DFT results

crystal, space group, functional, heat of formation [eV/atom]
orthorhombic Pr4Ru3Rh12Hg9B8, "Cmmm, No. 65", DFT (r2SCAN), -0.5